Simulation summary

| Compound | Space group | Method | P-wave modulus M as provided to AMSET [GPa] |
|---|---|---|---|
| chalcopyrite-type zinc germanium diphosphide | - | strained cells' stresses (r2SCAN+rVV10) | 161 |
| Ag$_{2}$MgGeS$_{4}$ | P$\bar{4}$2m | strained cells' stresses (r2SCAN) | 84 |
| MgAl$_{2}$SiN$_{4}$ | I$\bar{4}$2m | strained cells' stresses (r2SCAN+rVV10) | 363 |
| BaInGeH | P3m1 | strained cells' stresses (r2SCAN) | 87 |
| ordered ZnTe$_{0.5}$Se$_{0.5}$ | R3m | strained cells' stresses (r2SCAN) | 92 |
| chalcostibite copper antimony disulphide | Pnma | strained cells' stresses (r2SCAN+rVV10) | 97 |
| Cu$_{2}$BeGeS$_{4}$ | I$\bar{4}$2m | strained cells' stresses (r2SCAN) | 147 |
| ordered In$_{0.75}$Al$_{0.25}$Sb | I$\bar{4}$2m | strained cells' stresses (r2SCAN+rVV10) | 82 |